Computed values

Formula & Space group & System & Theory & Atomic volume [Å³ per atom] \\
\hline
InGa₂AlO₆ & R3 & - & MACE-MPA-0 (machine-learned potential) & 10 \\
NiAu & R3̄m & -3% (0001) biaxial strain & EAM (force field) & 14 \\